First-principles data

Crystal	Symmetry	Method	Maximum site-projected spin moment [μ_B]
SrCdNi4O8	Imm2	PBE+U	1.990